Calculated properties

* O_N near the Si₃N₄/Al₀.₂₅Ga₀.₇₅N polar-face interfaces, in Al₀.₂₅Ga₀.₇₅N, 4.1 Å from the metal-polar Al₀.₂₅Ga₀.₇₅N(0001)/Si₃N₄ interface (no. 1): r2SCAN (remark: one site in one model; shallow levels aren't counted) stable charge across the gap of Al0.25Ga0.75N 1 e